Calculated properties

Within PBE0, hcp Ho (space group P63/mmc) (remark: 4f moments left out) is found to have a spin magnetic moment of Ho of 0.39 Bohr magnetons. In the lab, Ho (P63/mmc) shows an ordered moment of 10 μB (hcp, for Ho, approximate).